Calculated properties

La2SiCl2 (space group P-3m1) by r²SCAN+rVV10 → average partial charge on lanthanum by Bader partitioning 1.73 e, average partial charge on silicon by Bader partitioning -1.88 e, average partial charge on chlorine by Bader partitioning -0.79 e
Ta2CuGa3 (space group P63/mmc) by r²SCAN → average partial charge on tantalum by Bader partitioning 0.64 e, average partial charge on copper by Bader partitioning -0.44 e, average partial charge on gallium by Bader partitioning -0.28 e
BaLa5S8 (space group I-4) by r²SCAN → average partial charge on barium by Bader partitioning 1.40 e, average partial charge on lanthanum by Bader partitioning 1.85 e, average partial charge on sulfur by Bader partitioning -1.33 e
Ag6HgF8 (space group R-3) by r²SCAN → average partial charge on silver by Bader partitioning 0.74 e, average partial charge on mercury by Bader partitioning 1.32 e, average partial charge on fluorine by Bader partitioning -0.72 e
FeCo2 (space group Cmcm) by r²SCAN → average partial charge on iron by Bader partitioning 0.20 e, average partial charge on cobalt by Bader partitioning -0.10 e
Cs5Cr2S6 (space group P1) by r²SCAN+rVV10 → average partial charge on cesium by Bader partitioning 0.80 e, average partial charge on chromium by Bader partitioning 1.34 e, average partial charge on sulfur by Bader partitioning -1.11 e
ScCo2SiB (space group I4mm) by r²SCAN → average partial charge on scandium by Bader partitioning 1.63 e, average partial charge on cobalt by Bader partitioning -0.48 e, average partial charge on silicon by Bader partitioning 0.08 e, average partial charge on boron by Bader partitioning -0.74 e
Rb2BaSrCl6 (space group P21/c) by r²SCAN+rVV10 → average partial charge on rubidium by Bader partitioning 0.87 e, average partial charge on barium by Bader partitioning 1.61 e, average partial charge on strontium by Bader partitioning 1.63 e, average partial charge on chlorine by Bader partitioning -0.83 e